Calculated properties

Crystal  Space group  System  Method  Remark  Result
gaseous In(OMe)2  -  name: dimethoxoindium  B2GP-PLYP-D3(BJ)//ωB97X-D3(BJ)  not checked against measurements  vertical IE 8.11 eV; adiabatic ionisation potential (AIP) 7.37 eV; EA (vertical) 1.99 eV; adiabatic electron affinity Eea 2.56 eV; vertical electron detachment energy of the anion 2.93 eV
a-Al₂O₃ with an OH site density of 7.2 sites/nm²  -  reaction C3H4F3S* + H* → CF3C2H4SH at a full inhibitor layer of CF3C2H4SH (bound by CF3C2H4SH + OH* → C3H4SF3* + H2O; 2.7 per nm²), simulation cell cross-section 1.11 nm²  transition-state theory on optB88-vdW//r2SCAN+rVV10  r2SCAN+rVV10 missed its lab check on layers' densities and losses; one patch of a glass that a learned potential made; the slab has a lower form  Arrhenius activation energy in the forward direction at 250 °C 0.10 eV; common logarithm of the forward-reaction rate coefficient in s⁻¹ at 250 °C 12.0; log10 of the reverse rate constant in s⁻¹ at 250 °C 13.0; activation energy from the local Arrhenius slope for gaseous product desorption at 250 °C 1.08 eV; log10[k_des(product) (s⁻¹)] at 250 °C 8.1
dissociation of PbCl⁺ into Pb and Cl⁺ in the gas phase  -  -  ωB97M-V//ωB97X-D3(BJ)  not checked against measurements; an atom's spin-orbit lowering may be too small  dissociation energy D_0 8.85 eV
one excess Sc atom in hydrogenated a-SiCN at 39 at.% H  -  charge state q = +1, arithmetic mean over cells  HSE06 on r2SCAN geometries  not checked against measurements; the glass is a bond-switching model; an electronic state is unsure  migration barrier over 10 Å from the lowest-energy site 4.00 eV
wurtzite gallium(III) nitride  P6₃mc  Si–vacancy complex (Si_Ga–v_N), spin state with total moment 0 μB for defect charge +2 and 1 μB for defect charge +1  r²SCAN  the pair isn't bound at some charges; such values missed their lab check  structural relaxation energy of the q = +2 state from the atomic positions of the q = +1 state 0.61 eV; Huang–Rhys S of the final charge state +2 after a vertical transition at the geometry of charge state +1 20; effective phonon energy ħΩ in charge state +2, along the +2/+1 configuration coordinate 26 meV; structural relaxation energy of the q = +1 state from the atomic positions of the q = +2 state 0.62 eV; Huang–Rhys S of the final charge state +1 after a vertical transition at the geometry of charge state +2 19; effective phonon energy ħΩ in charge state +1, along the +2/+1 configuration coordinate 27 meV
tetragonal tantalum arsenide  I4₁md  free-standing [100] NW (diameter 1.24 nm), modeled as a periodic Ta₁₂As₁₂ cell of 24 atoms  PBEsol on rescaled r2SCAN geometries  partly reconstructed from the ideal cut; its moments gain little, and may vanish with more k-points  max. site magnetic moment 0.13 Bohr magnetons; minimum local magnetic moment (negative if antiparallel to the largest) 0.00 Bohr magnetons; sum of local magnetic moments per 24-atom cell 0.37 Bohr magnetons
elementary step CH₂CHCH* + * → CH₂CHC* + H* on Rh(111)  -  -  optB88-vdW//rev-vdW-DF2  the same calculation in rev-vdW-DF2 missed its lab check  reaction barrier measured from the adsorbed reactant 0.40 eV
a parallel bilayer of MoSe2 in AbA BcB stacking  -  under a vertical pressure of 1 GPa, sites lettered from the bottom, anions in capitals  optB86b-vdW  not checked against measurements  energy of the valence band top measured from the vacuum level above -5.259 eV; CBM energy referenced to the top-surface vacuum level -4.151 eV